Computed values

- Hf2MoPtSi2 in Pmc21, orthorhombic, germanium on the silicon site (site 1 of 2), 1 in 8: DFT-r2SCAN lattice constant a 3.994 Å, cell length b 7.660 Å, c-axis length 6.463 Å, average nearest-neighbor distance at the 9-coordinate dopant site 2.728 Å, relative change in volume per atom 0.809 %
- Sc2Ni12P7 in P-6, hexagonal: DFT-r2SCAN average DOS within approximately ±0.4 eV of the Fermi level 0.508 states/eV per atom
- Ti6CO2 in Pnnm, orthorhombic, neutral carbon-site vacancy, 36-atom cell: SOGGA average DOS within approximately ±0.4 eV of the Fermi level 0.736 states/eV per atom
- TiCu3Zn4 in P4/mmm, tetragonal, silver on the copper site (site 2 of 3), 1 in 12: DFT-HSE06 (remark: doubtful: it includes the strain energy of another functional's geometry) substitution energy E_sub 0.24 eV
- NbWSSe3 in Pmn21, sheet, 1 layer: r2SCAN+D3(BJ) E_f -0.78 eV/atom
- GaAlNAs in P2221, (110) surface, 3.6 Å film: TM (remark: doubtful: it includes the strain energy of another functional's geometry) surface formation energy 0.34 J m⁻²
- Nb3Au2 in I4/mmm, tetragonal: r2SCAN-L average DOS within approximately ±0.4 eV of the Fermi level 0.665 states/eV per atom
- Ni3InBi (11-20) in P-6m2, hexagonal, 8.5 Å film: PET-OMat-S (machine-learned potential) surface formation energy 0.75 J m⁻²
- Ca3NiIn3Ge2 (10-10) in P-62m, hexagonal, 12.6 Å film: DFT-r2SCAN surface formation energy 0.97 J m⁻²
- Zn4S3Te in R3m, rhombohedral, bismuth on the tellurium site (site 2 of 2), 1 in 6: DFT-HSE06 substitution energy E_sub 2.02 eV
- In4Ga3P6As in R3m, rhombohedral, silicon on the phosphorus site (site 1 of 6), 1 in 18: DFT-PBEsol (remark: doubtful: it relaxed to a cell whose proportions differ from the given one's by over 8%) substitution energy E_sub 1.26 eV
- Ni4Cu2Ag2In3Sn in Imm2, orthorhombic: DFT-PBEsol E_f -0.02 eV/atom